{"formula": "Mg4IrPtGe2", "sg": "P-6m2", "xc": "r²SCAN", "Ir 5d contribution to N(EF) in states per eV per Ir atom": 0.24, "Pt 5d contribution to N(EF) in states per eV per Pt atom": 0.13, "Ge 4s contribution to N(EF) in states per eV per Ge atom": 0.038, "Ge 4p contribution to N(EF) in states per eV per Ge atom": 0.26}
{"formula": "monoclinic cobalt(II) pyrovanadate", "sg": "P2_1/c, no. 14", "xc": "r2SCAN+U", "conduction-band density-of-states effective mass [m_e]": 16, "effective density of states at the conduction band edge at 300 K [per cm³]": 1.7e+21, "E(next same-spin CB) − E(lowest CB) [eV]": 0.00, "effective mass (holes) [m_e]": 8.9, "valence-band density-of-states effective mass [m_e]": 12, "effective density of states in the valence band at 300 K [per cm³]": 1.1e+21}
{"formula": "Na2CdGeSe4", "sg": "C2", "xc": "r2SCAN+rVV10", "enthalpy of formation [eV atom⁻¹]": -0.83}
{"formula": "rhombohedral AlBa2O6Ru", "sg": "R-3m, no. 166", "xc": "r²SCAN", "mean-field critical temperature [K]": 186, "Weiss temperature θW [K]": -373, "spin-wave bandwidth [meV]": 25, "spin-wave velocity vsw (maximum) [km s⁻¹]": 11}
{"formula": "orthorhombic CeClTe", "sg": "Pnma, no. 62", "xc": "r2SCAN+rVV10", "mean atomic volume [Å3/atom]": 27.5}
{"formula": "Ba4CrPa3O12", "sg": "Im-3m", "xc": "r²SCAN", "enthalpy of formation [eV atom⁻¹]": -3.32}
{"formula": "Ag2OF2", "sg": "C2/m", "xc": "r²SCAN", "energy offset ΔE to the next same-spin valence band [eV]": 0.00}
{"formula": "monoclinic AuCa2", "sg": "C2/m, no. 12", "xc": "r²SCAN", "ε′(633 nm)": -9.3, "imaginary part of the relative permittivity at 633 nm": 6.7}
{"formula": "orthorhombic CsF7Lu2", "sg": "Cmmm, no. 65", "xc": "r²SCAN", "5p-projected electron count per Cs site in the occupied bands": 5.9, "cesium 5p band centre (filled states only, valence band top at zero) [eV]": -4.48, "5d-projected electron count per Lu site in the occupied bands": 1.0, "lutetium 5d band centre (filled states only, valence band top at zero) [eV]": -2.76, "4f-projected electron count per Lu site in the occupied bands": 14, "lutetium 4f band centre (filled states only, valence band top at zero) [eV]": -0.39}
{"formula": "tetragonal GeNiZn", "sg": "I4/mmm, no. 139", "xc": "r²SCAN", "nearest-neighbour Ni–Ge distance [Å]": 2.42, "nearest-neighbour Ni–Zn distance [Å]": 2.43}
{"formula": "orthorhombic Fe5GaIr6", "sg": "Cmmm, no. 65", "xc": "r²SCAN", "N(EF) including spin-orbit coupling [per eV per atom]": 0.30}
{"formula": "rhombohedral K3O3SeV", "sg": "R3c, no. 161", "xc": "r²SCAN", "energy above the hull (EAH) [meV per atom]": 0.0, "E_coh per atom [eV atom⁻¹]": 4.43, "calculated density [g/cm³]": 2.75}